Computed values

* interstitial H in a non-crystalline In-Ga-Mg mixed oxide (In:Ga:Mg = 1:1:1 by moles of metal): HSE06 (remark: a learned potential made the glass; not checked against measurements; some of its traps are shallow in r2SCAN, and may ionise in a larger cell) standard deviation over sites of the energy as a hydroxyl beside two trapped electrons less that as a hydride (charge -1) 0.40 eV
* unpassivated (10-10) face of wurtzite ZnO, ordered monolayer of the sulfonic acid C8H18O3S (R-SO3H → RSO3* + H*, R = octyl, H* on a surface anion), areal density 3.98 nm⁻², 2-molecule supercell: rev-vdW-DF2 (remark: this kind of calculation missed its lab check) monolayer thickness (from the uncoated surface's top atom to the molecules', not counting H) 10.4 Å
* alpha-GaN, Ca<sub>Ga</sub>-v<sub>Ga</sub> complex, μ<sub>tot</sub>(q = +2) = 2 μB, μ<sub>tot</sub>(q = +1) = 1 μB: HISS (remark: the same atoms are lower as another defect; such values missed their lab check) emission width at 0 K (electron capture at charge +2) 0.43 eV
* a-InZnO (In:Zn = 1:2), 48 Zn atoms, defect-free quenched configuration #3: HSE06 on r2SCAN geometries (remark: such values missed their lab check; a learned potential made the glass) mean size of the quadrupole coupling C_Q of ⁶⁷Zn (over all) 20.6 MHz, mean size of the quadrupole coupling C_Q of ⁶⁷Zn (over the 39 bonded to 4 O) 21.1 MHz, mean size of the quadrupole coupling C_Q of ⁶⁷Zn (over the 8 bonded to 5 O) 19.3 MHz